Calculated properties

We ran DFT-PBEsol on orthorhombic Cr₂CoC (space group Pnma, no. 62) and found that its formation energy per atom is -0.1 eV atom⁻¹. We ran DFT-r2SCAN on CaIn2As2O7 (space group R32) and found that its formation energy per atom is -1.8 eV atom⁻¹. We ran DFT-r2SCAN on fluorite-type samarium dihydride and found that its formation energy per atom is -0.7 eV atom⁻¹. Measurements on it find a formation enthalpy of -187.4 kJ/mol (single crystal, 298 K). We ran optB88-vdW on Ni7Zn3 (space group C2/m) (remark: doubtful: it includes the strain energy of another functional's geometry) and found that its formation energy per atom is -0.2 eV atom⁻¹. We ran OFR2 on tetragonal MgLa₂P₂ (space group P4/mbm, no. 127) (remark: doubtful: it includes the strain energy of another functional's geometry) and found that its formation energy per atom is -1.3 eV atom⁻¹. We ran DFT-HSE06 on tetragonal Ca₂YAg (space group P4mm, no. 99) (remark: doubtful: it includes the strain energy of another functional's geometry) and found that its formation energy per atom is -0.1 eV atom⁻¹. When Sr3Cr2O8 (space group C2) is calculated with SOGGA (remark: doubtful: it includes the strain energy of another functional's geometry), the formation energy per atom is -2.5 eV atom⁻¹. We ran r2SCAN+D3(BJ) on NaTaBr6 (space group C2/m) and found that its formation energy per atom is -1.4 eV atom⁻¹.